Within r²SCAN+D3(BJ), Ge1 S2 Si1 (space group Cm, no. 8) is found to have a density of 2.982 g/cm³, a mean distance to the nearest neighbour of 2.193 Å, a mean distance from Si to its 4 nearest neighbours of 2.286 Å and a mean distance from Ge to its 4 nearest neighbours of 2.319 Å.